First-principles data

## orthorhombic BaCd2 [Imma, #74]
r²SCAN+rVV10+SOC results
density of states within about 0.2 eV of the Fermi level: 0.678 states/eV per atom

## orthorhombic In3Al2Sb5(100) [Imm2, #44], t_film = 4.5 Å
DFT-PBEsol results
theoretical band gap: 1.21 eV

## orthorhombic copper germanium selenide(010), t_film = 11.7 Å
DFT-PBEsol results
surface energy: 0.35 J/m2

## cubic Laves phase TaCr2, Mo_Ta, x_Mo = 25%
DFT-r2SCAN results
density of states within about 0.4 eV of the Fermi level: 1.090 states/eV per atom

## orthorhombic Co2Pt [Pnma, #62]
HSE03 results
density of states within about 0.4 eV of the Fermi level: 0.314 states/eV per atom

## tetragonal Pd6Pt2ZnCd3 [I4mm, #107]
PET-OMat-S (machine-learned potential) results
elastic Debye temperature: 255.4 K

## LaNi2In [P63/mmc]
DFT-HSE06 results
density of states within about 0.4 eV of the Fermi level: 0.555 states/eV per atom

## tetragonal MgY2Cu2(100) [P4/mbm, #127], t_film = 7.6 Å
DFT-PBEsol results
surface energy: 1.34 J/m2

## tetragonal La4Cu2O(100) [I4/mmm, #139], t_film = 7.4 Å
HISS results
theoretical band gap: 0.00 eV

## triclinic Os4Sb4TeS3 [P1, #1]
PET-MAD-S 1.6 (machine-learned potential) results
formation energy: -0.25 eV/atom

## monoclinic BaCuBSe3(100) [C2/m, #12], t_film = 15.4 Å
DFT-PBEsol results
remark: doubtful: the cells may differ in a second way, such as a distortion that only some of them made, so their differences needn't come from the stated change
surface energy: 0.36 J/m2

## monoclinic Mg7CuSi4 [Pm, #6], large pair separation
r²SCAN+D4 results
density of states within about 0.4 eV of the Fermi level: 0.249 states/eV per atom

## orthorhombic ZrMoSi [Fmmm, #69]
DFT (LDA) results
density of states within about 0.4 eV of the Fermi level: 0.606 states/eV per atom

## bct tin(001) [I4/mmm, #139], t_film = 11.8 Å
DFT-HSE06 results
work function: 4.22 eV
observed: Sn (phase not stated): work function 4.42 eV (polycrystal, less well substantiated, contact potential difference)

## tetragonal Pd9NiSn2 [P4/mmm, #123], Cd_Pd (site 2 of 4), x_Cd = 2.78%
DFT-PBEsol results
density of states within about 0.4 eV of the Fermi level: 0.985 states/eV per atom
spin polarisation near the Fermi level: -19.09 %
largest spin moment on one atom: 0.558 μB

## tetragonal Nb3Si2 [P4/mbm, #127], Bi_Si, 1/12 substitution
DFT-HSE06 results
substitution energy: 3.94 eV

## Ti3Ga, slab cut parallel to the (111) plane, thickness ≈ 9 Å
DFT-r2SCAN results
density of states within about 0.2 eV of the Fermi level: 1.331 states/eV per atom

## Zr2TiTe6, neutral Ti_Zr in a sheet, 27 atoms per supercell
HSE03 results
work function: 4.95 eV

## rhombohedral Y3In4 [R-3, #148], neutral V_Y, 28 atoms per supercell
DFT-r2SCAN results
density of states within about 0.4 eV of the Fermi level: 0.569 states/eV per atom

## Ta4W3Ru [Pmmm], neutral N interstitial, 32-atom cell
MVS results
density of states within about 0.4 eV of the Fermi level: 0.453 states/eV per atom

## trigonal Ir2Pt(0001) [P-3m1, #164], t_film = 6.7 Å
DFT-PBEsol results
surface energy: 2.97 J/m2

## BaMnPtO6 [P312]
CHGNet 0.3.0 (machine-learned potential) results
shear modulus (Hill average): 23.11 GPa
Young's modulus (Hill average): 62.33 GPa
elastic constant C11: 113.4 GPa
elastic constant C12: 62.90 GPa
elastic constant C13: 48.51 GPa
elastic constant C33: 83.77 GPa

## monoclinic MgRuO4 [P2/c, #13]
optB86b-vdW results
density of states within about 0.4 eV of the Fermi level: 0.637 states/eV per atom

## chalcopyrite CuGaS2 [I-42d], P substituting for Ga, 1 in 8
r²SCAN+rVV10 results
substitution energy: 3.39 eV